[DD-PBE0 on HSE06 geometries] ordered Hf0.5Zr0.5O2 (space group No. 7), Ta atom occupying a Hf lattice site adjacent to a La atom occupying a Zr lattice site, polar orthorhombic phase, Hf and Zr in alternate (001) planes, charge +1, spin 1/2, about C1 symmetry, nucleus: O with 1 O at 2.07 Å, 1 Hf at 2.08 Å, 1 Zr at 2.12 Å and 1 La at 2.32 Å, with the most spin (remark: a lower, rearranged state exists): isotropic ¹⁷O hyperfine constant A_iso = -55.7 MHz, ¹⁷O anisotropic HFCC A_aniso (A∥ = A_iso + 2A_aniso) = -84.9 MHz, ¹⁷O quadrupole coupling constant = -8.80 MHz, net spin within the atom's Voronoi cell = 0.517 electrons
[r2SCAN with a full core hole] amorphous In-Ga-Zn oxide (In:Ga:Zn = 1:1:2), O atom (neighbours Zn at 1.98 Å (which has 4 O), Zn at 2.00 Å (4 O), In at 2.15 Å (5 O), In at 2.25 Å (6 O); 2.56 Å from the defect) at an O vacancy (charge 0; the missing O was bonded to 1 In and 2 Zn; nearest metals Zn at 1.6 Å, Zn at 1.6 Å, In at 2.1 Å, Zn at 2.8 Å and In at 3.0 Å), 1 eV broadening, energy scale calibrated to ZnO's measured peak (remark: such values missed their lab check; a learned potential made the glass): leading-edge position of the O K-edge XAS at σ_abs = 0.25 Mb = 531.36 eV, O K-edge XAS intensity-weighted average energy (IWAE, 528–548 eV) = 538.39 eV, X-ray absorption peak energy Ep (O K edge, 1st of 2 peaks) = 533.8 eV, energy of the 2nd of 2 peaks in the O K-edge XANES = 537.5 eV
[HISS] N_O-H complex near the amorphous Al2O3/bixbyite In2O3(001) interface, at a depth of 7.2 Å from interface 1 in bixbyite In2O3 (remark: one site in one model; the passivant doesn't stay bonded at the defect; includes a wider rearrangement of the stack; an unsure charge correction; its depth differs with its charge; the same calculation in HSE06 missed its lab check): +5/0 thermodynamic transition level with respect to the VBM of bixbyite In2O3 = 1.88 eV
[r2SCAN+rVV10] NbOI2-type TaOClI monolayer, Cl above / I below, relaxed from a polar start (remark: not checked against measurements; it has no polar well): calculated band gap Eg = 1.15 eV
[HSE06 on r2SCAN geometries] amorphous In-Ga-Zn oxide (In:Ga:Zn = 3:1:1), O atom (bonded to 4 In; 3.39 Å from the defect) at an O vacancy (charge 0; the missing O was bonded to 3 In; nearest metals In at 1.7 Å, In at 1.9 Å, In at 2.0 Å, In at 3.6 Å and Zn at 3.7 Å) (remark: such values missed their lab check; a learned potential made the glass): ¹⁷O QCC (C_Q) = -1.47 MHz
[HISS] an O vacancy near the interface of HfO2/SiO2 on Si(110), 1.2 Å into the amorphous SiO2 from interface 1, the upper (110) face of Si against SiO2, at a site bonded to 2 Si, Fermi level at the VBM of Si, against O2 molecules (remark: one site in one model; not checked against measurements): defect formation energy in charge state +2 = 6.02 eV, defect formation energy in charge state -1 = 7.38 eV
[RPBE] zinc segregated at the Ru(0001)∥N-terminated wz-AlN(000-1) coincidence interface, solute coverage 1 atom per 0.76 nm², 4:3 coincidence cell, 30° rotation, AlN strained 0.5% and 0.5% (remark: not checked against measurements; an idealized interface, with no sites tried inside the AlN): solute segregation energy to the lowest-energy site from a substitutional site in bulk Ru (negative if bound) = -0.80 eV
[ωB97M-V//ωB97X-D3(BJ)] gas-phase abstraction Rh(MeCp)(chd) + O → Rh(cyclo[C(CH2)CHCHCHCH])(chd) + OH, chd: 1,3-cyclohexadiene: κ_Eck at 100 °C for the highest-lying TS = 1, κ_Eck at 200 °C for the highest-lying TS = 1, κ_Eck at 300 °C for the highest-lying TS = 1, κ_Eck at 400 °C for the highest-lying TS = 1
[optB88-vdW//rev-vdW-DF2] reaction AlH3(N(CH3)3)* → AlH3* + N(CH3)3* on Mo(110) precovered with 3.6 N(CH3)2 per nm², A = 1.12 nm² (remark: the same calculation in rev-vdW-DF2 missed its lab check on clean surfaces' barriers; the layer rearranges into a higher form than its reference, and a lower one may exist; it may split as it lands; no saddle, and the path may rise further): energy barrier of the proposed pathway from the adsorbed reactant = 1.74 eV
[PBEsol ΔSCF on r2SCAN+rVV10 geometries] bare Cu(110) surface, C atom (in C2H5Zn; bonded to 3 H and C) of the adsorbed product of the step ZnEt2 → ZnEt* + Et*, coverage = 0.93/nm2 (remark: its lab check passed, but had no case like this; the product may have lower forms): C 1s core-level binding energy (CLBE, Fermi-level reference, aligned to one measured peak) = 284.25 eV
[PBE0-D3(BJ)/SMD//B3LYP-D4] the aqueous cleavage of the Si-Ge bond of Si(GeH3)(OH)2-GeH3 (a cluster model of SiGe) by HF2⁻, 6 further explicit waters, etchant at 1 mol/L, associative path (remark: this method missed its lab check): ΔG of the reactant complex vs. separated reactants (25 °C) = 9.5 kJ mol⁻¹, G(TS1) − G(separated reactants) for Si–F formation at 25 °C = 49.7 kJ mol⁻¹, ΔG of the first intermediate (adduct) vs. separated reactants at 25 °C = 30.6 kJ mol⁻¹, free energy of the second transition state (Si–Ge bond breaking) relative to the isolated reactants at 25 °C = 39.4 kJ mol⁻¹, second-intermediate free energy referenced to the free reactants (bond broken, entering group bonded to the centre, 25 °C) = 12.9 kJ mol⁻¹, relative Gibbs energy of the third transition state (hydrogen transfer, 25 °C, separated reactants = 0) = 20.0 kJ mol⁻¹
[LC-ωPBE-D3(BJ)/SMD//B3LYP-D4] Al-O bond breaking by HF2⁻(aq) in Al2O3 modeled as an AlCl2(H2O)-OAl(OH)2(H2O) cluster, 1 M etchant, 3 more waters treated explicitly, bond from the metal to the incoming group forms first (remark: this method missed its lab check; the change with temperature is unreliable; the metal has fewer neighbors than in many solids, so may react far more easily than its film; the metal may hold too few waters; ωB97M-V's barriers on metals are below measured ones; forms with a further bridge, which can be much lower, were left out): base-10 logarithm of the per-bond Eyring rate in s⁻¹ at 80 °C and an etchant concentration of 1 mol L⁻¹ = 8.1
[PBEsol on r2SCAN+rVV10 geometries] slab model of the orthorhombic Pca21 HfO2 (010) surface (free-standing, 6 cation layers), polar axis ∥ c, double-sided NH3 adsorption at 2 per 26 Å² per face (remark: not checked against measurements; the bare film is only metastable): ΔE per adsorbed NH3 with respect to the clean film (negative when adsorption is favored) = -1.296 eV
[r2SCAN+rVV10//rev-vdW-DF2] reaction IrCp(CO)2* → Ir(CO)2* + (Cp)* on Ir(111) precovered with 1.9 (Cp) per nm², A = 1.61 nm² (remark: the same calculation in rev-vdW-DF2 missed its lab check on clean surfaces' barriers; an adsorbate's ring lies on the surface, and has nearly left its metal; the layer has a lower arrangement that the search missed): Ea from the adsorbed reactant = 0.65 eV
[r2SCAN-D4//ωB97X-D3(BJ)] the gas-phase ion-pair formation e⁻ + Cr(CO)5(PF3) → Cr(CO)4(PF3)⁻ + CO⁺ + e⁻ (remark: not checked against measurements): Eth (thermochemical, 0 K) = 13.27 eV
[r2SCAN+rVV10] 0.25 ML O(hcp)/Ru(0001)-(2×2), Si atom (bonded to C and 3 Cl) of intact adsorbed SiMeCl3, coverage = 0.99/nm2 (remark: at best metastable, as a reacted form is lower): Si–C bond length = 1.83 Å, Si-Cl bond length (min) = 2.03 Å, longest Si–Cl bond length = 2.10 Å, vertical distance above the highest heavy atom of the adsorbate-free surface = 2.8 Å
[DFT-r2SCAN] (0001)-oriented Ti2AlN surface (space group No. 194), MAX-phase structure, 27.2 Å slab, relaxed in the 1×1 cell, cut between atomic planes 2.24 Å apart, with Ti outermost on one side and Al on the other, on the side cut with Ti outermost, for the Ti atom 2.31 Å below the outermost atom (remark: r2SCAN probably overstates the clean faces' magnetism): atomic displacement along the outward surface normal from the bulk-truncated position = 0.00 Å, in-plane displacement from the bulk position = 0.00 Å, QTAIM atomic charge = 1.32 e, d_min(Ti-N) = 2.073 Å, site-resolved magnetic moment = 0.07 Bohr magnetons
[LAK on r2SCAN geometries] a-In-Ga-O (cation ratio In:Ga = 1:2), O atom (bonded to 2 In and 2 Ga; 2.89 Å from the defect) at an O vacancy (charge 0; the missing O was bonded to 2 Ga; nearest metals Ga at 1.6 Å, Ga at 1.7 Å, Ga at 2.6 Å, In at 3.3 Å and In at 3.5 Å) (remark: such values missed their lab check; a learned potential made the glass): ¹⁷O QCC (C_Q) = -2.90 MHz
[r2SCAN ΔSCF] cubic Y2O3 (space group No. 206), Hf atom occupying an Y lattice site adjacent to a Ge atom occupying an Y lattice site, charge -2, on the Y site with 6 O at 2.28 Å and the Y site with 6 O at 2.25 to 2.33 Å, atom: Ge with 2 O at 2.00 to 2.04 Å, part of the defect (remark: such values missed their lab check): Ge 2p core-level shift with respect to Ge_Y in the +1 charge state = -3.92 eV, initial-state Ge 2p binding-energy shift with respect to the Ge_Y defect with charge +1 = -3.21 eV, final-state relaxation contribution to the Ge 2p BE shift (reference: Ge on the Y sublattice at charge +1) = -0.71 eV
[binary-encounter-Bethe (BEB) theory on Hartree-Fock orbitals with an ωB97M-V threshold] gaseous N(OH), name: hydroxonitrogen (remark: this method missed its lab check): peak electron-impact total ionization cross section (TICS) = 3.30 Å²
[CCSD(T) with a fixed core hole on r2SCAN+rVV10 geometries] gaseous cyclohexene, C atom (bonded to H and 2 C; one of 2 alike), gas phase, single molecule: EB(C 1s) − EB(C 1s of C bonded to 4 H in gas-phase CH4) = -0.76 eV
[B2GP-PLYP-D3(BJ)//ωB97X-D3(BJ)] the gas-phase dissociative ionization e⁻ + NbF5(NCMe) → NbF4(NCMe)⁺ + F + 2 e⁻, NCMe: acetonitrile (remark: not checked against measurements): Eth (thermochemical, 0 K) = 12.13 eV
[r2SCAN on HSE06 geometries] wurtzite AlN (space group No. 186), H at an interstitial site adjacent to a Zn atom occupying an Al lattice site, charge +1, spin 1/2, about Cs symmetry, nucleus: N with 4 Al at 1.89 to 1.91 Å, 2.98 Å from the atom with the most spin, mean of 2 alike (remark: in a test radical the isotropic part was over 25% off the all-electron value): ¹⁴N isotropic hyperfine coupling constant = 2.79 MHz, ¹⁴N anisotropic hyperfine constant b (A∥ = a + 2b) = 2.73 MHz
[PBEsol on HSE06 geometries] 4H-SiC, Ga atom occupying a Si lattice site adjacent to a B atom occupying a Si lattice site, 4H polytype, charge -1, spin 1/2, on the hexagonal site of Si and the hexagonal site of Si, about C1 symmetry, nucleus: C with 3 Si at 1.85 to 1.87 Å and 1 Ga at 1.98 Å, 3.29 Å from the atom with the most spin: isotropic ¹³C hyperfine coupling constant = 3.96 MHz, dipolar ¹³C hyperfine coupling constant T (A∥ = a_iso + 2T) = 6.32 MHz, net spin within the atom's Voronoi cell = 0.058 electrons
[a mean-field microkinetic model on r2SCAN+rVV10//rev-vdW-DF2 (worse than guessing on published processes)] thermal ALD of Ni2Al3 on Al-terminated Ni2Al3(10-11) from Ni(EtCp)2, then Al(C2H5)3, doses: 10 Pa for 2 s then 100 Pa for 10 s, with 5 s purges (remark: this model missed its lab check; the model has no sink for the precursor's carbon, so any that stays limits growth; no growth of Ni2Al3; that may be false, as this functional puts deposition too far uphill): net Al growth per cycle at 100 °C = 0.00 atoms/nm², net Ni growth per cycle at 100 °C = 0.00 atoms/nm²
[ωB97X-D3(BJ)] gaseous MgCp(OtBu)⁺, doublet, cation of: (tert-butoxo)(cyclopentadienyl)magnesium: Mg Hirshfeld charge = 0.67 e, Hirshfeld charge on the Cp ligand = -0.06 e, OtBu Hirshfeld charge = 0.39 e, Hirshfeld spin population ρ_spin(Mg) = 0.02, integrated spin density on the cyclopentadienyl moiety (Hirshfeld partitioning) = 0.01, Hirshfeld spin density on the OtBu ligand = 0.97
[rev-vdW-DF2//r2SCAN+rVV10] GaN(10-10) whose top Ga and N atoms carry one OH and one H respectively, after adsorbing 6.1 HCl per nm², cell area 0.99 nm² (remark: a rebuilt layer, which a real surface needn't reach): vacuum-level shift ΔE_vac from the unmodified surface, with the slab-interior potential as reference = 1.10 eV
[RPBE//r2SCAN+rVV10] Si(100) 2×1 with both atoms of every dimer bearing one Cl, etch step (*Ge)(*Si)(*SiCl)SiCl + Cl(g) → (*Si)(*SiCl)SiCl2 + *Ge• (Cl• breaking the Si-Ge back bond, from the Si side; Ge in place of one of the site's Si neighbours), cell area 1.18 nm² (remark: not checked against measurements; without the halogen atom's spin-orbit coupling): adsorption energy before reaction (negative if bound) = -0.13 eV
[r2SCAN on HSE06 geometries] wurtzite ZnO, Mg atom occupying a Zn lattice site adjacent to an Ag atom occupying a Zn lattice site, charge +1, spin 1, about C1 symmetry, nucleus: O with 3 Zn at 1.96 to 2.01 Å and 1 Ag at 2.08 Å, 2.08 Å from the atom with the most spin: ¹⁷O quadrupole coupling constant = -1.96 MHz, net spin within the atom's Voronoi cell = 0.190 electrons
[HSE06 on r2SCAN geometries] a-Ga-Zn-O (cation ratio Ga:Zn = 2:1), O atom (bonded to 2 Ga and 1 Zn; to 2 Ga and 2 Zn without the defect; 2.52 Å from the defect) at interstitial H (charge -1; as H on metal; nearest metals Ga at 1.6 Å, Zn at 1.8 Å, Ga at 3.0 Å, Ga at 3.1 Å and Ga at 3.2 Å) (remark: such values missed their lab check; a learned potential made the glass; usually not the lowest form at this charge; includes a lasting rearrangement of the glass): ¹⁷O QCC (C_Q) = 3.66 MHz
[DFT-r2SCAN] CuAl2 (space group No. 140), freestanding (101) thin film (t = 0.75 nm), 12 atomic planes, both surfaces ending in Al 0.34 Å above the adjacent Cu plane as cut, ordered F overlayer adsorbed on the upper surface at 4.3 atoms nm⁻², current in the [1-1-1] direction at 300 K, from atomic-sphere projections: fraction of the ballistic conductance carried by the adsorbed F atoms = 1.9 %, fraction of the ballistic conductance carried by layer 1 from the top (Al) = 4.2 %, fraction of the ballistic conductance carried by layer 2 from the top (Cu) = 13.2 %, fraction of the ballistic conductance carried by layer 3 from the top (Al) = 5.0 %, fraction of the ballistic conductance carried by layer 4 from the top (Al) = 5.2 %, fraction of the ballistic conductance carried by layer 5 from the top (Cu) = 12.4 %
[DFT-HSE06] alpha-Al2O3 (space group R-3c), interstitial Ti: shortest Ti–O separation, defect charge -2 = 2.12 Å, shortest Ti–O separation, defect charge -4 = 2.15 Å